## thortveitite-type Sc2Si2O7, +1% (001) biaxial strain
PET-OMAD-S (machine-learned potential) results
strain-induced change in total energy: 1.556 meV atom⁻¹
average in-plane stress (σxx + σyy)/2 (tensile > 0): 2.162 GPa